Calculated properties

crystal	space group	method	band gap Eg neglecting spin-orbit coupling (r2SCAN) [eV]
Ca3In2N4	C2/c	r²SCAN	1.34